DFT results

crystal; functional; remark; distance from the Sc atom to its nearest neighbour, W (charge -1) [Å]; Bader charge of the Sc atom (charge -1) [e]
substitutional Sc on the S site in freestanding 2H-WS2 monolayer; HSE06 hybrid DFT; such sites, shapes and spins missed their lab check; 2.76; 1.41